PBEsol+DMFT predicts that Ir5TiSc4 (P4/mmm) has a maximum long-time d-shell magnetic moment in the paramagnetic phase of 0.126 Bohr magnetons, a largest instantaneous d-shell magnetic moment of 1.541 Bohr magnetons and a quasiparticle mass renormalization of 1.037.
PBEsol+DMFT gives ordered Zr2Ni4Al0.5Ga0.5Sb (C2/m) a maximum long-time d-shell magnetic moment in the paramagnetic phase of 0.068 Bohr magnetons, a largest instantaneous d-shell magnetic moment of 1.027 Bohr magnetons and a quasiparticle mass renormalization of 1.181.
PBEsol+DMFT predicts that Mn substituting for Cu in stannite HgCu2GeS4 (1 of 8 replaced) has a maximum long-time d-shell magnetic moment in the paramagnetic phase of 4.752 Bohr magnetons and a largest instantaneous d-shell magnetic moment of 4.779 Bohr magnetons.
PBEsol+DMFT predicts that Sc3MnRu2 (P4/mmm) has a maximum long-time d-shell magnetic moment in the paramagnetic phase of 3.203 Bohr magnetons and a largest instantaneous d-shell magnetic moment of 3.403 Bohr magnetons.
PBEsol+DMFT gives a sheet of CoSb2O3Br2 (P-1) (1 layer) (remark: not the ground state) a maximum long-time d-shell magnetic moment in the paramagnetic phase of 2.866 Bohr magnetons and a largest instantaneous d-shell magnetic moment of 2.891 Bohr magnetons.
PBEsol+DMFT predicts that the (11-20) surface of SrFeO6I (P312) (10.4 Å film) (remark: not the ground state) has a maximum long-time d-shell magnetic moment in the paramagnetic phase of 3.811 Bohr magnetons and a largest instantaneous d-shell magnetic moment of 3.927 Bohr magnetons.
PBEsol+DMFT predicts that Ru substituting for In in hexagonal InGaO3 (P63/mmc) (1 in 6) has a maximum long-time d-shell magnetic moment in the paramagnetic phase of 0.957 Bohr magnetons and a largest instantaneous d-shell magnetic moment of 1.372 Bohr magnetons.
PBEsol+DMFT gives a neutral missing Ge atom (site 2 of 3) in Ni6ZrGe6 (P-31m) (39 atoms per supercell) a maximum long-time d-shell magnetic moment in the paramagnetic phase of 0.075 Bohr magnetons and a largest instantaneous d-shell magnetic moment of 0.991 Bohr magnetons.
PBEsol+DMFT predicts that L12 Fe3Ga (Pm-3m) has a maximum long-time d-shell magnetic moment in the paramagnetic phase of 1.784 Bohr magnetons and a largest instantaneous d-shell magnetic moment of 2.326 Bohr magnetons.
PBEsol+DMFT predicts that BiPd5Se2 (I4/mmm) has a maximum long-time d-shell magnetic moment in the paramagnetic phase of 0.029 Bohr magnetons, a largest instantaneous d-shell magnetic moment of 0.772 Bohr magnetons and a quasiparticle mass renormalization of 1.051.
PBEsol+DMFT gives Ni substituting for Co in Co2La (Fd-3m) (1 of 16 replaced) a maximum long-time d-shell magnetic moment in the paramagnetic phase of 0.377 Bohr magnetons and a largest instantaneous d-shell magnetic moment of 1.493 Bohr magnetons.
PBEsol+DMFT predicts that MoSSe (Pnnm) has a maximum long-time d-shell magnetic moment in the paramagnetic phase of 0.000 Bohr magnetons and a largest instantaneous d-shell magnetic moment of 1.733 Bohr magnetons.
PBEsol+DMFT predicts that a (100) film of Rb2NaMnF6 (about 12 Å thick, with Cl for the outermost F) has a maximum long-time d-shell magnetic moment in the paramagnetic phase of 4.097 Bohr magnetons and a largest instantaneous d-shell magnetic moment of 4.179 Bohr magnetons.
PBEsol+DMFT predicts that a neutral missing Br atom in Bi2MnMgS4Br2 (C2/m) (30 atoms per supercell) (remark: not the ground state) has a maximum long-time d-shell magnetic moment in the paramagnetic phase of 4.814 Bohr magnetons and a largest instantaneous d-shell magnetic moment of 4.834 Bohr magnetons.
PBEsol+DMFT gives NiCu4ZnSe8 (R3m) a maximum long-time d-shell magnetic moment in the paramagnetic phase of 0.156 Bohr magnetons, a largest instantaneous d-shell magnetic moment of 1.117 Bohr magnetons and a quasiparticle mass renormalization of 1.085.
PBEsol+DMFT predicts that a neutral N interstitial in Cr5S8 (C2/m) (26-atom cell) (remark: not the ground state) has a maximum long-time d-shell magnetic moment in the paramagnetic phase of 2.885 Bohr magnetons and a largest instantaneous d-shell magnetic moment of 3.161 Bohr magnetons.